Calculated properties

We ran r2SCAN on Ba2Pd4InGe3 (space group P-4m2) and found that its electrons per atom (filled shells, In 5p) is 2.0, its band centre from the Fermi level (filled shells, In 5p) is -3.10 eV, its electrons per atom (filled shells, Ge 4s) is 1.6, its band centre from the Fermi level (filled shells, Ge 4s) is -8.47 eV, its electrons per atom (filled shells, Ge 4p) is 3.0 and its band centre from the Fermi level (filled shells, Ge 4p) is -2.76 eV. We ran r2SCAN+rVV10 on PaHg3S2Cl6 (space group C2/m) and found that its states at the Fermi level is 0.27 per eV per atom.